Formula; Space group; System; Method; Remark; Result
amorphous ternary oxide containing gallium and zinc in a mole ratio of 2 to 1; -; "O atom (bonded to 2 Ga and 1 Zn; 3.08 Å from the defect) at interstitial H (charge -1; as a hydroxyl; nearest metals Zn at 2.3 Å, Ga at 2.4 Å, Zn at 2.9 Å, Ga at 2.9 Å and Ga at 3.1 Å)"; r2SCAN; "not checked against measurements; a learned potential made the glass; metals trap two of the electrons; includes a lasting rearrangement of the glass; without the cell's charged background, about 0.2 eV higher per unit of positive charge; with the core hole its sign may differ"; "O 1s binding energy shift in the initial-state approximation, relative to the O mean in the pristine film 0.36 eV; initial-state O 1s core-level shift (CLS) from the same atom's binding energy in the pristine structure -0.13 eV"
TiAl; P4/mmm; bound Br–vacancy pair, with the vacancy on the Ti site,; r2SCAN; "not checked against measurements; run without spin, though r2SCAN would give the crystal moments"; "common logarithm of the vacancy content per matrix atom that puts half of the Br in Br–vacancy complexes at 100 °C -50.7; common logarithm of the vacancy content per matrix atom that puts half of the Br in Br–vacancy complexes at 400 °C -28.5; common logarithm of the vacancy content per matrix atom that puts half of the Br in Br–vacancy complexes at 800 °C -18.2"